Calculated properties

- Li5Fe2Ni5O12 (C2): PBE+U total magnetic moment per atom 0.71 μ_B/atom
- NiCo5Pd2 (P3m1), +1.5% biaxial strain in the (0001) plane: DFT (LDA) total magnetic moment per atom 1.12 μ_B/atom